r2SCAN meta-GGA predicts that tetragonal OsRb2O4 (space group I4/mmm) has a formation energy of -1.5 eV/atom.